yttrium pentaphosphide [P2<sub>1</sub>/m] (for T = 300 K) was studied in r2SCAN, where its frequency at which the normalised accumulated lattice thermal conductivity for 100 nm crystallites reaches 50% equals 89 1/cm and its frequency at which the normalised accumulated lattice thermal conductivity for 100 nm crystallites reaches 90% equals 172 1/cm.
Bi2 Fe2 O7 [Fd-3m] was studied in r2SCAN+U, where its mean atomic volume equals 12.2 Å3/atom.
Ga1 In1 Se2 Te2 Zn1 [P1] was studied in r2SCAN (remark: signs depend on the cell's orientation), where its SHG tensor component d<sub>33</sub> equals -3.13 pm/V, its SHG tensor component d<sub>31</sub> equals -3.00 pm/V, its SHG tensor component d<sub>13</sub> equals -1.14 pm/V and its SHG tensor component d<sub>32</sub> equals 0.72 pm/V.
Bi4 La2 O9 [C2] was studied in r2SCAN (remark: signs depend on the cell's orientation), where its SHG tensor component d<sub>22</sub> equals -12.6 pm/V, its SHG tensor component d<sub>23</sub> equals -2.90 pm/V, its SHG tensor component d<sub>16</sub> equals -2.19 pm/V and its SHG tensor component d<sub>14</sub> equals 1.27 pm/V.
Holes in cesium bromate [R3m] was studied in r2SCAN + SOC, where its Seebeck coefficient at 600 K and a carrier concentration of 1e+18 cm⁻³ equals 752 μV K⁻¹, its Seebeck coefficient at 600 K and a carrier concentration of 1e+19 cm⁻³ equals 554 μV K⁻¹, its Seebeck coefficient at 600 K and a carrier concentration of 1e+20 cm⁻³ equals 358 μV K⁻¹ and its Seebeck coefficient at 600 K and a carrier concentration of 1e+21 cm⁻³ equals 184 μV K⁻¹.
Within r2SCAN, Ba1 Cu2 S3 Se1 Si1 [P1] (remark: without LO-TO splitting) is found to have a highest optical phonon frequency at Γ of 510 1/cm.
Ge1 Mg6 O8 [Fm-3m] (for T = 600 K) was studied in r2SCAN, where its median mean free path of heat carriers equals 19 nm, its median velocity of the phonons responsible for heat conduction equals 5.1 km/s and its median lifetime of the phonons responsible for heat conduction equals 3.3 ps.
Mg2FeO4 [Cmmm] (at 300 K) was studied in r2SCAN+U, where its median group speed of heat-carrying modes in the direction of poorest heat conduction equals 3.5 km/s and its median τ of heat-carrying phonons along the direction of lowest κ equals 8.5 ps.